Formula & Case & Functional & Remark & Quadrupole coupling C_Q of ¹¹⁵In [MHz] \\
\hline
amorphous In-Ga-Zn oxide (In:Ga:Zn = 1:3:2) & In atom (bonded to 5 O; to 6 O without the defect; 3.96 Å from the defect) at an O vacancy (charge +2; the missing O was bonded to 1 In and 3 Ga; nearest metals Ga at 2.2 Å, In at 2.3 Å, Ga at 2.5 Å, Ga at 2.6 Å and Ga at 3.0 Å) & LAK on r2SCAN geometries & such values missed their lab check, which had only other elements; a learned potential made the glass & 151 \\
amorphous indium gallium zinc oxide with an atomic ratio of In:Ga:Zn = 2:1:1 & In atom (bonded to 5 O at 2.09 to 2.21 Å), non-defective cell, melt-quench realization 7 & HSE06 on r2SCAN geometries & such values missed their lab check, which had only other elements; a learned potential made the glass; the sign means little, as η is near 1 & -96 \\